Computed values

| formula | case | theory | remark | ground-state QTAIM charge of O [e] | QTAIM charge of O in the presence of the core hole, including the hole's charge [e] |
|---|---|---|---|---|---|
| dried amorphous SiO2, with strained, exposed Si and 1.4 free OH per nm² | surface O atom (bonded to Si, and to Mo of the adsorbate; 0.2 Å below the adsorbate-free surface's top heavy atom) beside reacted MoOCl4 (inserted into a surface Si-O bond), coverage 0.69 per nm² | r2SCAN on r2SCAN+rVV10 geometries | one small patch, and a learned potential made the glass; the surface is metastable, as it has a lower form; other products may be lower | -1.23 | -0.81 |